Simulation summary

Task: estimate the r²SCAN result for an O atom (neighbours Ga at 1.96 Å (which has 4 O), Ga at 2.00 Å (4 O), Ga at 2.02 Å (5 O), In at 2.17 Å (5 O); 2.41 Å from the defect) at an O vacancy (charge +2; the missing O was bonded to 1 In, 2 Ga and 1 Zn; nearest metals In at 2.3 Å, Zn at 2.3 Å, Ga at 2.4 Å, Ga at 2.7 Å and Ga at 2.9 Å) in amorphous InGaZnO$_{4}$ (remark: such values missed their lab check; a learned potential made the glass; includes a lasting rearrangement of the glass).
Answer: ¹⁷O C_Q -2.95 MHz and electric field gradient asymmetry parameter 0.07